First-principles data

PBE0-D3(BJ) on r2SCAN+rVV10 geometries predicts that one He atom in amorphous MgAl2O4 (at one cell's bottleneck, in a ring of 3 Al, 1 Mg and 4 O atoms, centred 1.79 Å from the nearest atom of the undisturbed glass, closest contact He to Al 1.87 Å) (remark: not checked against measurements; a learned potential made the glass) has an E$_a$ for permeation (highest transition state on the easiest route through the glass vs. the free gas) of 1.68 eV and an E$_{TS}$ − E$_{min}$ for diffusion (TS: highest point of the easiest path through the glass, min: lowest-energy site) of 1.65 eV.
rev-vdW-DF2 on r2SCAN+rVV10 geometries predicts that one H2O molecule in a-GeO$_2$ (at the bottleneck in one periodic cell, closest contact 1.84 Å between H of the gas and O of the glass, opening centred 2.43 Å from the nearest atom of the undisturbed structure) (remark: not checked against measurements; a learned potential made the glass; the gas only turns or shifts at the saddle; a lower path may be missing) has an E$_a$ for permeation (highest transition state on the easiest route through the glass vs. the free gas) of 0.18 eV and an E$_{TS}$ − E$_{min}$ for diffusion (TS: highest point of the easiest path through the glass, min: lowest-energy site) of 0.78 eV.
rev-vdW-DF2 on r2SCAN+rVV10 geometries gives one Ne atom in a-Ta$_2$O$_5$ (at one cell's bottleneck, in a ring of 5 Ta and 5 O atoms, centred 1.79 Å from the nearest atom of the undisturbed glass, closest contact Ne to O 2.19 Å) (remark: not checked against measurements; a learned potential made the glass) an E$_a$ for permeation (highest transition state on the easiest route through the glass vs. the free gas) of 2.15 eV and an E$_{TS}$ − E$_{min}$ for diffusion (TS: highest point of the easiest path through the glass, min: lowest-energy site) of 2.00 eV.
rev-vdW-DF2 on r2SCAN+rVV10 geometries gives one Ar atom in a-SnO$_2$ (at one cell's bottleneck, in a ring of 5 Sn and 5 O atoms, centred 1.63 Å from the nearest atom of the undisturbed glass, closest contact Ar to O 2.40 Å) (remark: not checked against measurements; a learned potential made the glass; bonds of the glass change) an E$_a$ for permeation (highest transition state on the easiest route through the glass vs. the free gas) of 4.52 eV and an E$_{TS}$ − E$_{min}$ for diffusion (TS: highest point of the easiest path through the glass, min: lowest-energy site) of 4.28 eV.
r2SCAN+rVV10 gives one Xe atom in amorphous SiBCN with 8 at.% H (Si$_{28}$B$_{24}$N$_{54}$C$_8$H$_{10}$ model) (at one cell's bottleneck, in a ring of 4 Si, 4 B, 2 C and 6 N atoms, centred 1.2 Å from the nearest atom of the undisturbed glass, closest contact Xe to H 2.65 Å) (remark: not checked against measurements; the glass is a bond-switching model; bonds of the glass change) an E$_a$ for permeation (highest transition state on the easiest route through the glass vs. the free gas) of 3.34 eV, an E$_{TS}$ − E$_{min}$ for diffusion (TS: highest point of the easiest path through the glass, min: lowest-energy site) of 3.89 eV and a ΔE$_{ZPE}$ for the barrier to permeation of 0.02 eV.
r2SCAN+rVV10 gives one Kr atom in a-Ga$_2$O$_3$ (at one cell's bottleneck, in a ring of 6 Ga and 6 O atoms, centred 1.69 Å from the nearest atom of the undisturbed glass, closest contact Kr to O 2.55 Å) (remark: not checked against measurements; a learned potential made the glass; bonds of the glass change) an E$_a$ for permeation (highest transition state on the easiest route through the glass vs. the free gas) of 4.55 eV, an E$_{TS}$ − E$_{min}$ for diffusion (TS: highest point of the easiest path through the glass, min: lowest-energy site) of 3.50 eV and a ΔE$_{ZPE}$ for the barrier to permeation of 0.02 eV.
PBE0-D3(BJ) on r2SCAN+rVV10 geometries gives one Ne atom in a-LaAlO$_3$ (at one cell's bottleneck, in a ring of 1 Al, 3 La and 4 O atoms, centred 1.68 Å from the nearest atom of the undisturbed glass, closest contact Ne to O 2.40 Å) (remark: not checked against measurements; a learned potential made the glass; bonds of the glass change) an E$_a$ for permeation (highest transition state on the easiest route through the glass vs. the free gas) of 1.71 eV.
PBE0-D3(BJ) on r2SCAN+rVV10 geometries predicts that one Ne atom in a-Zr$_2$Al$_2$O$_7$ (at one cell's bottleneck, in a ring of 3 Al, 2 Zr and 5 O atoms, centred 1.2 Å from the nearest atom of the undisturbed glass, closest contact Ne to O 2.11 Å) (remark: not checked against measurements; a learned potential made the glass; bonds of the glass change; counted from a lower form of the glass) has an E$_a$ for permeation (highest transition state on the easiest route through the glass vs. the free gas) of 2.97 eV and an E$_{TS}$ − E$_{min}$ for diffusion (TS: highest point of the easiest path through the glass, min: lowest-energy site) of 2.55 eV.
PBE0-D3(BJ) on r2SCAN+rVV10 geometries gives one CH4 molecule in a-As$_2$Se$_3$ (at the bottleneck in one periodic cell, closest contact 2.44 Å between H of the gas and Se of the glass, opening centred 2.43 Å from the nearest atom of the undisturbed structure) (remark: not checked against measurements; a learned potential made the glass; a lower path may be missing) an E$_a$ for permeation (highest transition state on the easiest route through the glass vs. the free gas) of 0.60 eV and an E$_{TS}$ − E$_{min}$ for diffusion (TS: highest point of the easiest path through the glass, min: lowest-energy site) of 0.86 eV.
PBE0-D3(BJ) on r2SCAN+rVV10 geometries predicts that one Ar atom in a-HfAl$_2$O$_5$ (at one cell's bottleneck, in a ring of 4 Al, 1 Hf and 5 O atoms, centred 1.84 Å from the nearest atom of the undisturbed glass, closest contact Ar to O 2.38 Å) (remark: not checked against measurements; a learned potential made the glass) has an E$_a$ for permeation (highest transition state on the easiest route through the glass vs. the free gas) of 4.63 eV.
PBE0-D3(BJ) on r2SCAN+rVV10 geometries gives one He atom in a-TiSi$_2$O$_6$ (remark: not checked against measurements; a learned potential made the glass) a median permeation barrier over 5 cells (highest point on the lowest-barrier path through the glass, relative to the free gas) of 0.25 eV.
r2SCAN on r2SCAN+rVV10 geometries gives one N2 molecule in a-InGaZnO$_4$ (remark: not checked against measurements; a learned potential made the glass; in some cells the gas reacts beyond the saddle, or the gas is partly an ion, which semilocal DFT favours, or a lower path may be missing, or what the saddle joins is unconfirmed, or the barrier is only a lower bound for its path, or one of the path's saddles is unconfirmed, so the barrier may be too low) a median permeation barrier over 5 cells (highest point on the lowest-barrier path through the glass, relative to the free gas) of 4.15 eV and a median diffusion barrier over 5 cells (highest point on the lowest-barrier path through the glass, relative to the lowest-energy site) of 2.76 eV.
rev-vdW-DF2 on r2SCAN+rVV10 geometries gives one H2O molecule in a-Hf$_2$Si$_2$O$_5$N$_2$ (at one cell's bottleneck, in a ring of 2 Hf, 4 Si, 1 N and 5 O atoms, centred 1.72 Å from the nearest atom of the undisturbed glass, closest contact H to O 1.38 Å) (remark: not checked against measurements; a learned potential made the glass; for the intact gas, which may also react with the glass) an E$_a$ for permeation (highest transition state on the easiest route through the glass vs. the free gas) of 1.21 eV and an E$_{TS}$ − E$_{min}$ for diffusion (TS: highest point of the easiest path through the glass, min: lowest-energy site) of 1.98 eV.
rev-vdW-DF2 on r2SCAN+rVV10 geometries predicts that one N2 molecule in a-MgSiO$_3$ (at the bottleneck in one periodic cell, closest contact 2.28 Å between N of the gas and O of the glass, opening centred 1.95 Å from the nearest atom of the undisturbed structure) (remark: not checked against measurements; a learned potential made the glass; bonds of the glass change; a lower path may be missing) has an E$_a$ for permeation (highest transition state on the easiest route through the glass vs. the free gas) of 2.80 eV and an E$_{TS}$ − E$_{min}$ for diffusion (TS: highest point of the easiest path through the glass, min: lowest-energy site) of 2.22 eV.
PBE0-D3(BJ) on r2SCAN+rVV10 geometries predicts that one H2O molecule in borosilicate glass with four B to 15 Si (modelled as Si30B8O72) (at one cell's bottleneck, in a ring of 8 Si, 2 B and 10 O atoms, centred 2.21 Å from the nearest atom of the undisturbed glass, closest contact H to O 1.86 Å) (remark: not checked against measurements; the glass is a bond-switching model; a lower path may be missing) has an E$_a$ for permeation (highest transition state on the easiest route through the glass vs. the free gas) of 0.50 eV and an E$_{TS}$ − E$_{min}$ for diffusion (TS: highest point of the easiest path through the glass, min: lowest-energy site) of 1.00 eV.
rev-vdW-DF2 on r2SCAN+rVV10 geometries gives one H2 molecule in a-Sc$_2$O$_3$ (at one cell's bottleneck, in a ring of 4 Sc and 4 O atoms, centred 1.4 Å from the nearest atom of the undisturbed glass, closest contact H to O 1.59 Å) (remark: not checked against measurements; a learned potential made the glass; bonds of the glass change; for the intact gas, which may also react with the glass; a lower path may be missing) an E$_a$ for permeation (highest transition state on the easiest route through the glass vs. the free gas) of 2.05 eV and an E$_{TS}$ − E$_{min}$ for diffusion (TS: highest point of the easiest path through the glass, min: lowest-energy site) of 1.85 eV.